Calculated properties

Crystal	Space group	Case	Theory	Remark	Result
PbCd$_2$Se$_3$ (010)	C2/c, no. 15	12.3 Å thick film	hybrid DFT (HSE06)	-	mean distance to the nearest neighbour 2.750 Å; distance between the film's outermost nuclei 10.40 Å; shortest distance between two atoms 2.681 Å
LaPdSn	P31m, no. 157	Pd$_\text{Sn}$ (q = 0) center, 27-atom supercell	DFT (r2SCAN)	-	density of states within about 0.4 eV of the Fermi level 0.459 states/eV per atom
KFeCl$_4$ (001)	P2$_1$/c, no. 14	4.9 Å thick film	r2SCAN+rVV10	-	ionization energy 7.64 eV
Hf$_2$ZrSn$_2$Se$_{10}$	P-3m1, no. 164	Zr$_\text{Sn}$ (q = 0) center, 45-atom supercell	DD-RSH-CAM	-	calculated widest gap near the Fermi level 0.754 eV; calculated gap between filled and empty levels 0.754 eV
TaGeTe$_4$	-	Bi$_\text{Ge}$ center in a sheet, on 1 of 6 sublattice sites	DFT (PBEsol)	doubtful	work function 4.47 eV
W5Mo2C7	P-6m2	-	PET-OMAD-S (machine-learned potential)	-	elastic constant C44 251.1 GPa; Poisson's ratio (Hill average) 0.222
Cd$_3$Ga$_2$GeO$_8$	Cm, no. 8	V$_\text{Cd}$ (q = 0) center (site 3 of 3), 28-atom supercell	RS-DDH	-	calculated gap between filled and empty levels 1.241 eV; net spin moment of the cell 2 μB; largest spin moment on one atom 0.607 μB
MgPb$_3$S$_2$Se$_2$	R3m, no. 160	Bi$_\text{Pb}$ center (next to 6 S), on 1 of 12 sublattice sites	DFT (r2SCAN)	-	calculated widest gap near the Fermi level 0.476 eV; calculated gap between filled and empty levels 0.000 eV